Within r²SCAN, Nb4AlSb2 (space group #140) is found to have a mean interband ε2 from 800 to 2500 nm of 30.
ZrCuGa2 (space group P4/mmm) was studied in r²SCAN, where its mean interband ε2 from 800 to 2500 nm equals 21.
Within r²SCAN, Sc3Ru3GeSi2 (space group P-62m) is found to have a mean interband ε2 from 800 to 2500 nm of 21.
LaZrNi2P2 (space group #164) was studied in r²SCAN, where its mean interband ε2 from 800 to 2500 nm equals 18.
Gd2AlGe2 (space group C2/c) was studied in r²SCAN, where its mean interband ε2 from 800 to 2500 nm equals 28.
Within r²SCAN, CaLaIr (space group #62) is found to have a mean interband ε2 from 800 to 2500 nm of 30.
Within r²SCAN, SrMg2Ir2B (space group #123) is found to have a mean interband ε2 from 800 to 2500 nm of 14.
Within r²SCAN, SrMgGe3 (space group #63) is found to have a mean interband ε2 from 800 to 2500 nm of 20.
LaSc5Ru6 (space group #71) was studied in r²SCAN, where its mean interband ε2 from 800 to 2500 nm equals 48.
Within r²SCAN, ScIr2Si4 (space group #62) is found to have a mean interband ε2 from 800 to 2500 nm of 22.
MgRhGe (space group #139) was studied in r²SCAN, where its mean interband ε2 from 800 to 2500 nm equals 17.
Within r²SCAN, ScRu2Ga (space group P4/mmm) is found to have a mean interband ε2 from 800 to 2500 nm of 16.
Within r²SCAN, LaMg2Zn2Ga2 (space group #166) is found to have a mean interband ε2 from 800 to 2500 nm of 23.
Within r²SCAN, V2PtGe (space group #123) is found to have a mean interband ε2 from 800 to 2500 nm of 34.
ScMo2AlC2 (space group #194) was studied in r²SCAN, where its mean interband ε2 from 800 to 2500 nm equals 35.
Within r²SCAN, Sr2Mg3AgSn4 (space group #115) is found to have a mean interband ε2 from 800 to 2500 nm of 15.
MgZrNi2 (space group #123) was studied in r²SCAN, where its mean interband ε2 from 800 to 2500 nm equals 22.
Ti2NbNi2Zn2 (space group #166) was studied in r²SCAN, where its mean interband ε2 from 800 to 2500 nm equals 48.
Within r²SCAN, Ta3NbGa2C2 (space group #156) is found to have a mean interband ε2 from 800 to 2500 nm of 24.
In2TiTa2Se6 (space group #12) was studied in r2SCAN+rVV10, where its mean interband ε2 from 800 to 2500 nm equals 13.
CaScIn2 (space group #123) was studied in r²SCAN, where its mean interband ε2 from 800 to 2500 nm equals 22.
Within r²SCAN, BiNbSe (space group #12) is found to have a mean interband ε2 from 800 to 2500 nm of 18.
Within r²SCAN, Pt3CuBe2 (space group #123) is found to have a mean interband ε2 from 800 to 2500 nm of 26.
Within r²SCAN, La2Pt4P3 (space group I-4m2) is found to have a mean interband ε2 from 800 to 2500 nm of 18.